First-principles data

compound & space group & case & theory & remark & result \\
\hline
orthorhombic Al3NiY & No. 62 & - & r2SCAN & - & temperature coefficient of resistance (TCR) at 300 K 0.38 % per K; electrical resistivity at 77 K 2.8 μΩ-cm; 8 nm wire resistivity at 300 K along the best of three axes 21 μΩ-cm; current-weighted average electron MFP ⟨ℓ⟩ at 300 K 9.4 nm; Drude momentum relaxation time at 300 K 16 fs; carrier thermal conductivity at 300 K according to the Wiedemann–Franz law 32 W/mK \\
Ru7B3 & P63mc & at 600 K & r2SCAN & - & 50% thermal conductivity accumulation frequency 72 cm⁻¹; 90% thermal conductivity accumulation frequency 169 cm⁻¹ \\
triclinic CsCa(N3)3·H2O & No. 2 & positive charge carriers (holes) & HSE06+SOC & The holes are so heavy that they may hop rather than move in bands, which the calculation assumes & Seebeck coefficient α for a doping density of 1e+18/cm³ at 900 K 835 μV K⁻¹; Seebeck coefficient α for a doping density of 1e+19/cm³ at 900 K 637 μV K⁻¹; Seebeck coefficient α for a doping density of 1e+20/cm³ at 900 K 439 μV K⁻¹; Seebeck coefficient α for a doping density of 1e+21/cm³ at 900 K 245 μV K⁻¹ \\
yavapaiite-type BaGeO8P2 & No. 12 & T/K = 300 & r2SCAN & - & lattice thermal conductivity along the a axis 3.0 W/mK; b-direction phonon thermal conductivity k_ph 5.0 W/mK; κ_L along c 2.4 W/mK \\
orthorhombic Cu4FeGe2S8Zn & No. 38 & - & r²SCAN and HSE06 & - & maximum longitudinal piezoelectric coefficient e_33* 0.04 C/m2; maximum longitudinal piezoelectric strain coefficient 0.4 pC/N; maximum shear piezoelectric coefficient d 0.9 pC/N; absolute value of the hydrostatic piezoelectric charge coefficient 0.0 pC/N; maximum g_33 over all directions 4.7 mV m/N; highest electromechanical coupling constant K² (thickness mode) 0.0 % \\
tetragonal AgBaFTe & No. 129 & - & r²SCAN+rVV10 & - & average phonon frequency of the Ag atoms 65 cm⁻¹; average phonon frequency of the Ba atoms 96 cm⁻¹; average phonon frequency of the Te atoms 101 cm⁻¹; average phonon frequency of the F atoms 217 cm⁻¹ \\
orthorhombic Cd2MgO3 & No. 36 & - & HSE06 & - & clamped-ion dielectric permittivity ε(∞) 3.80; refractive index 1.95; Δn 0.021; normal-incidence reflectance below the band gap 0.103; electronic part of the polarisability (α_el) 10.1 Å³ per formula unit \\
tetragonal LiO3RbZn2 & No. 136 & positive charge carriers (holes) & r²SCAN+SOC & - & Seebeck coefficient α for a doping density of 1e+18/cm³ at 600 K 785 μV K⁻¹; Seebeck coefficient α for a doping density of 1e+19/cm³ at 600 K 587 μV K⁻¹; Seebeck coefficient α for a doping density of 1e+20/cm³ at 600 K 389 μV K⁻¹; Seebeck coefficient α for a doping density of 1e+21/cm³ at 600 K 197 μV K⁻¹ \\